DFT results

According to r2SCAN meta-GGA, Zn-site-doped InGaZnO4 (R3m, Sb/(Sb + Zn) = 6.25 at.%, N_Sb = 7.7×10²⁰ cm⁻³) (crystal with Ga and Zn in separate layers, periodic array of neutral dopants, at the undoped r2SCAN lattice, a competing form, site symmetry 1) (remark: not checked against measurements) has an energy relative to the preferred form with site symmetry m of 0.02 eV, a mean nearest-neighbor distance of Sb of 2.141 Å, a shortest nearest-neighbor distance of Sb of 2.062 Å, a longest nearest-neighbor distance of Sb of 2.318 Å and a displacement of Sb from the lattice site of 0.19 Å.
According to r2SCAN meta-GGA, 4H-SiC (P63mc) with N on 0.781% of the Si sites (3.8×10²⁰ cm⁻³) (periodic array of neutral dopants, site beside 4 C (quasi-cubic), at the undoped r2SCAN lattice, second-lowest competing form, moved to the site beside 4 C (hexagonal), site symmetry 3m) (remark: not checked against measurements) has an energy relative to the preferred form with site symmetry m of 0.05 eV, a mean nearest-neighbor distance of N of 1.809 Å, a shortest nearest-neighbor distance of N of 1.602 Å, a longest nearest-neighbor distance of N of 2.430 Å, a displacement of N from the lattice site of 0.34 Å and a magnetic moment per dopant of 1 μB.
At the r2SCAN meta-GGA level, β-phase Ga2O3 (C2/m) at a doping level of 1.6×10²¹ cm⁻³ (P substituting for 4.17% of the Ga atoms) (periodic array of neutral dopants, site beside 4 O, at the undoped r2SCAN lattice, second-lowest competing form, site symmetry m) (remark: not checked against measurements) shows an energy relative to the preferred form with site symmetry m of 0.26 eV, a mean nearest-neighbor distance of P of 1.982 Å, a shortest nearest-neighbor distance of P of 1.593 Å, a longest nearest-neighbor distance of P of 3.085 Å and a displacement of P from the lattice site of 1.10 Å.